Computed values

CrCoCuF6 (No. 163) by r2SCAN+U -> NN Cr–F separation 1.93 Å, NN Co–F separation 2.05 Å, NN Cu–F separation 2.20 Å
ScNb6Sn5 (R-3m) by r²SCAN -> shortest Nb–Nb distance 2.81 Å, NN Nb–Sn separation 2.89 Å, NN Sc–Sn separation 2.89 Å
Mn3NiO8 (No. 166) by r2SCAN+U+rVV10 -> NN Ni–O separation 1.88 Å, NN Mn–O separation 1.89 Å
Zr2GaN (R-3m) by r²SCAN -> NN Zr–N separation 2.27 Å, NN Zr–Ga separation 2.91 Å
Au6MgCa3Ge4 (No. 44) by r²SCAN -> NN Au–Ge separation 2.58 Å, shortest Ge–Ge distance 2.59 Å, NN Mg–Au separation 2.67 Å, shortest Au–Au distance 2.82 Å, NN Ca–Au separation 3.00 Å
Pt6BBi2 (No. 12) by r²SCAN -> NN Pt–B separation 2.24 Å, NN Pt–Bi separation 2.89 Å
PdNi3Ti2HfAs4 (No. 6) by r²SCAN -> NN Ni–As separation 2.32 Å, NN Pd–As separation 2.46 Å, NN Ti–As separation 2.49 Å, NN Hf–As separation 2.69 Å
Al5Sr (No. 191) by r²SCAN -> shortest Al–Al distance 2.73 Å, NN Sr–Al separation 3.31 Å
AuPdAg2Cl8 (No. 2) by r2SCAN+rVV10 -> NN Pd–Cl separation 2.30 Å, NN Au–Cl separation 2.31 Å, NN Ag–Cl separation 2.53 Å
Ir4NiMn3 (No. 47) by r²SCAN -> NN Mn–Ir separation 2.61 Å, NN Ni–Ir separation 2.62 Å
K3SeF (No. 221) by r2SCAN+rVV10 -> NN K–F separation 2.53 Å, NN K–Se separation 3.57 Å
CoNi2Zn4 (I4/mmm) by r²SCAN -> NN Co–Zn separation 2.44 Å, NN Ni–Zn separation 2.44 Å
NaBaAgGeS4 (I-4) by r²SCAN -> NN Ge–S separation 2.22 Å, NN Ag–S separation 2.58 Å, NN Na–S separation 2.74 Å, NN Ba–S separation 3.32 Å
W3V4Ta (No. 47) by r²SCAN -> NN V–W separation 2.61 Å, NN Ta–V separation 2.68 Å
MnSc3Se6 (R-3) by r²SCAN -> NN Mn–Se separation 2.52 Å, NN Sc–Se separation 2.65 Å
CuAgO2 (No. 10) by r²SCAN -> NN Cu–O separation 1.85 Å, NN Ag–O separation 2.18 Å
KBaTaO4 (I4mm) by r²SCAN -> NN Ta–O separation 1.91 Å, NN Ba–O separation 2.68 Å, NN K–O separation 2.75 Å
ZrTl2RbI8 (No. 2) by r2SCAN+rVV10 -> NN Zr–I separation 2.85 Å, shortest I–I distance 3.23 Å, NN Tl–I separation 3.36 Å, NN Rb–I separation 3.92 Å
Cu2Pt8Co (No. 12) by r²SCAN -> NN Pt–Cu separation 2.65 Å, shortest Pt–Pt distance 2.67 Å, NN Co–Pt separation 2.70 Å
GaMnCa2O5 (No. 62) by r2SCAN+U -> NN Ga–O separation 1.82 Å, NN Mn–O separation 1.92 Å, NN Ca–O separation 2.30 Å
Ca4PdCu (C2/c) by r²SCAN -> NN Ca–Pd separation 2.93 Å, NN Ca–Cu separation 2.97 Å
SnNi2Y4Ge4 (No. 12) by r²SCAN -> NN Ni–Ge separation 2.36 Å, NN Sn–Ge separation 2.91 Å, NN Y–Ge separation 2.92 Å
Al3Cr4Y2C3 (No. 15) by r²SCAN -> NN Cr–C separation 1.99 Å, NN Y–C separation 2.40 Å, shortest Al–Al distance 2.68 Å
ZrMnCoSi2 (I-4m2) by r²SCAN -> shortest Si–Si distance 2.32 Å, NN Co–Si separation 2.34 Å, NN Mn–Si separation 2.34 Å, NN Zr–Si separation 2.89 Å